First-principles data

Br-terminated Si(100)-(2×1) (one Br per dimer atom), etch step (*Si)2(*SiBr)SiBr + HCl(g) → (*Si)2SiBrCl + *SiHBr (HCl breaking the Si-Si dimer bond), 1.18 nm² cell
functional: r2SCAN+rVV10
equilibrium length of the product's new Si-Cl bond: 2.07 Å
equilibrium length of the product's new Si-H bond: 1.51 Å

α-cristobalite SiO2(101) with 4.9 Si-CH3 per nm², etch step (*O)3Si(CH3) + HCl(g) → (*O)3SiCl + CH4(g) (HCl replacing CH3), 1.63 nm² cell
functional: r2SCAN+rVV10
equilibrium length of the product's new Si-Cl bond: 2.04 Å